DFT results

compound, system, theory, remark, result
Ru(0001) surface covered by a quarter monolayer of oxygen on hcp sites in a (2×2) pattern, "reaction HfCl4 → HfCl3* + Cl* at a full inhibitor layer of (dimethylamino)trimethylsilane (bound by SiMe3(NMe2) → SiC3H9* + C2H6N*; 1.1 per nm²), less one molecule per cell,, 1.76 nm² of surface per supercell", optB88-vdW//r2SCAN+rVV10, not checked against measurements, "apparent activation energy relative to the separated reactants -2.12 eV; ΔE‡ (from the adsorbed state) 0.47 eV; transition-state energy difference between the inhibited and uninhibited surfaces (inhibited − uninhibited, each at its best site) -0.22 eV; ΔEr for forming the adsorbed products from the non-interacting reactants -2.33 eV"
amorphous Si3N4 surface with 4.3 NH2 nm⁻² and 4.3 NH nm⁻², "reaction N-H* + Ru(EtCp)2 → N-Ru(EtCp)* + EtCpH (Ru(EtCp)2 = bis(ethylcyclopentadienyl)ruthenium) at a full inhibitor layer of phenol (bound by phenol → C6H5O* + H*; 1.7 per nm²), less one molecule per cell,, 1.16 nm² of surface per supercell", ωB97M-V//r2SCAN+rVV10, not checked against measurements; its edge-sharing tetrahedra may be unusually reactive; one patch of a glass that a learned potential made; the slab has a lower form, ΔEr for forming the adsorbed products from the non-interacting reactants 0.92 eV; overall energy change of reaction from isolated reactants to isolated products 2.16 eV
bare Cu(111), "reaction SiMe2Cl2 → C2H5Cl2Si* + H* (by C-H scission; SiMe2Cl2 = dichlorodimethylsilane), 0.88 nm² cell", rev-vdW-DF2//r2SCAN+rVV10, not checked against measurements, reaction energy to the adsorbed products relative to the separated reactants (annealed surface) 0.22 eV
amorphous SiO2 with 4.1 OH per nm², "reaction O-H* + RuCpEt(CO)2 → O-RuEt(CO)2* + CpH (RuCpEt(CO)2 = dicarbonyl(cyclopentadienyl)(ethyl)ruthenium) at a full inhibitor layer of bis(dimethylamino)dimethylsilane (bound by SiMe2(NMe2)2 + H* → SiC4H12N* + C2H7N; 2.1 per nm²), 1.45 nm² cell, gas at 10 Pa", transition-state theory on ωB97M-V//r2SCAN+rVV10, not checked against measurements; an unconfirmed saddle; one patch of a glass that a learned potential made; the slab has a lower form; with estimated vibrations, "Arrhenius activation energy of the surface reaction starting from the adsorbed state at 250 °C 2.34 eV; log10 of the surface reaction rate constant relative to the adsorbed state, k in s⁻¹, T = 250 °C -10.6; log10(k_rev/s⁻¹) at 250 °C 10.6; log10 of the probability of reaction per gas-surface collision at 250 °C -21.5"
amorphous HfO2 with no terminating surface groups, "reaction [C6H6N]* + Ru(tmm)(CO)3 → [C6H6N]Ru(tmm)(CO)2* + CO (Ru(tmm)(CO)3 = tricarbonyl(trimethylenemethane)ruthenium) at a full inhibitor layer of aniline (bound by aniline → C6H6N* + H*; 1.7 per nm²), less one molecule per cell,, 10 Pa gas pressure, 1.19 nm² cell", transition-state theory on optB88-vdW//r2SCAN+rVV10, not checked against measurements; an unconfirmed saddle; one patch of a glass that a learned potential made; the reference layer relaxed to a lower form; with estimated vibrations, "log10 of the surface reaction rate constant relative to the adsorbed state, k in s⁻¹, T = 250 °C -1.9"
clean TiN(100), "reaction Mo(CO)6 → Mo(CO)5* + CO* at a full inhibitor layer of benzenethiol (bound by PhSH → C6H5S* + ½ H2; 2.8 per nm²), 10 Pa gas pressure, 1.78 nm² cell", transition-state theory on optB88-vdW//r2SCAN+rVV10, "not checked against measurements; from a constrained structure, not a true saddle; its electronic state is in doubt; the inhibitors move aside, over an unknown barrier; with estimated vibrations", "log10 of the surface reaction rate constant relative to the adsorbed state, k in s⁻¹, T = 250 °C -2.1"
clean (110) surface of molybdenum, "reaction MoF6 → MoF4* + F* + F* at a full inhibitor layer of pyridine (bound by pyridine → C5H4N* + ½ H2; 4.6 per nm²), 10 Pa gas pressure, 1.54 nm² cell", transition-state theory on optB88-vdW//r2SCAN+rVV10, "not checked against measurements; each molecule is taken to wait as the bound ion; from a constrained structure, not a true saddle; the adsorbed precursor is ionized, so this holds only at about one per cell; the inhibitors move aside, over an unknown barrier; the top may be a constrained point on the way into the layer; with estimated vibrations", "Arrhenius activation energy of the surface reaction starting from the adsorbed state at 400 °C 0.95 eV; log10 of the surface reaction rate constant relative to the adsorbed state, k in s⁻¹, T = 400 °C 5.1; log10 of the forward turnover frequency in s⁻¹ at 400 °C, neglecting the reverse reaction 4.1"
OH-terminated a-MoO3 (4.1 OH/nm²) as a model for molybdenum native oxide, "reaction Ru(EtCp)2 → C14H17Ru* + H* (by C-H scission; Ru(EtCp)2 = bis(ethylcyclopentadienyl)ruthenium) at a full inhibitor layer of pyridine (bound by pyridine → C5H4N* + H*; 2.0 per nm²), 1.46 nm² of surface per supercell", rev-vdW-DF2//r2SCAN+rVV10, not checked against measurements; a structure isn't fully relaxed; its electronic state is in doubt; one patch of a glass that a learned potential made, ΔEr for forming the adsorbed products from the non-interacting reactants 1.45 eV
clean (110) surface of tungsten, "reaction C11H19O2* + H2 → Hthd + H* at a full inhibitor layer of 2,2,6,6-tetramethyl-3,5-heptanedione (enol) (bound by Hthd → C11H19O2* + ½ H2; 1.3 per nm²), 10 Pa gas pressure, 1.48 nm² cell", transition-state theory on r2SCAN+rVV10, this method missed its lab check on layers' densities and losses, "Arrhenius activation energy of the surface reaction starting from the adsorbed state at 250 °C 0.48 eV; log10 of the prefactor of the reaction from the adsorbed state in s⁻¹ at 250 °C 9.8; log10 of the surface reaction rate constant relative to the adsorbed state, k in s⁻¹, T = 250 °C 5.2; log10(k_rev/s⁻¹) at 250 °C 10.5; activation energy from the local Arrhenius slope for gaseous product desorption at 250 °C 2.86 eV; log10(ν_des / s⁻¹) of the gaseous product at 250 °C 20.4"